First-principles data

orthorhombic UPtGe (space group Pnma); DFT-r2SCAN; uranium 6d density of states at the Fermi energy per eV per uranium atom 0.22; uranium 5f density of states at the Fermi energy per eV per uranium atom 1.11; platinum 5d density of states at the Fermi energy per eV per platinum atom 0.15; germanium 4s density of states at the Fermi energy per eV per germanium atom 0.010; germanium 4p density of states at the Fermi energy per eV per germanium atom 0.15
monoclinic CaV(AsO4)2 (space group C2/m); r2SCAN+U; average volume per atom 13 Å³ per atom
Ca2BiHfO6 (space group R3); DFT-r2SCAN; m* of holes parallel to the (001) plane 4.9 m0; hole effective mass along c 3.7 m0
monoclinic Sr8InGa2 (space group C2/m); DFT-r2SCAN; ΔE_f -0.3 eV atom⁻¹
monoclinic Fr3GeS3 (space group C2/m); DFT-HSE06; computed minimum direct band gap 3.06 eV; computed band-gap energy (incl. SOC) 2.85 eV; computed min. direct gap (incl. SOC) 3.04 eV
orthorhombic Pd6GaAl5 (space group Immm); DFT-r2SCAN; unscreened free-carrier plasma energy ħω_p 7.78 eV; lowest of the three principal unscreened plasma energies 7.62 eV; lowest plasmon energy 18.15 eV; −Re(ε)/Im(ε) at a wavelength of 633 nm 4.7; total solar absorptance of an opaque surface 25 %; luminous transmittance of a 10 nm thick film 70 %
hexagonal Nb3AlB8 (space group P6/mmm); DFT-r2SCAN; real permittivity ε′ at 633 nm -4.0; ε_2 at 633 nm 20
cubic potassium hexafluoroantimonate; DFT-HSE06; computed minimum direct band gap 7.86 eV; computed band-gap energy (incl. SOC) 7.79 eV; computed min. direct gap (incl. SOC) 7.85 eV